HSE06@PBE predicts that a free-standing 2D crystal of bismuth(III) telluride has a theoretical lowest direct band-gap energy E_dir of 1.850 eV.